InIrCl6 in C2 was studied in r2SCAN+rVV10, where its mean atomic volume equals 24.3 Å³/atom.
Within r2SCAN meta-GGA, LaCoN3 in Cmmm, orthorhombic is found to have a mean atomic volume of 12.9 Å³/atom.
Within r2SCAN meta-GGA, La3Mn2Sn7 in Cmmm, orthorhombic is found to have a mean atomic volume of 26.5 Å³/atom.
NbNiB2 in Pnma, orthorhombic was studied in r2SCAN meta-GGA, where its mean atomic volume equals 9.6 Å³/atom.
Y2ScRu5B2 in P4/mbm, tetragonal was studied in r2SCAN meta-GGA, where its mean atomic volume equals 14.7 Å³/atom.
Within r2SCAN+rVV10, Ca2ScZrSb4 in P2/m, monoclinic is found to have a mean atomic volume of 28.1 Å³/atom.
Within r2SCAN meta-GGA, Rb2ReO4 in C2/m, monoclinic is found to have a mean atomic volume of 20.4 Å³/atom.
Within r2SCAN+rVV10, BaPd3Bi in Imma, orthorhombic is found to have a mean atomic volume of 24.5 Å³/atom.